First-principles data

Formula, Space group, Method, Result
LiH2C5O4, P-1, r2SCAN, rms displacement of C along the a axis at 298 K 0.128 angstrom; r.m.s. amplitude of vibration of carbon parallel to the b axis at 298 K 0.121 angstrom; rms displacement of C along c at 298 K 0.144 angstrom; rms displacement of O along the a axis at 298 K 0.155 angstrom; r.m.s. amplitude of vibration of oxygen parallel to the b axis at 298 K 0.140 angstrom; rms displacement of O along c at 298 K 0.192 angstrom
LiNbO3-type manganese metastannate, -, r²SCAN+U, rms displacement of Mn along c at 298 K 0.086 angstrom; rms vibrational amplitude of manganese in a direction perpendicular to c at 298 K 0.072 angstrom; rms displacement of Sn along c at 298 K 0.058 angstrom; rms vibrational amplitude of tin in a direction perpendicular to c at 298 K 0.055 angstrom; rms displacement of O along c at 298 K 0.083 angstrom; rms vibrational amplitude of oxygen in a direction perpendicular to c at 298 K 0.073 angstrom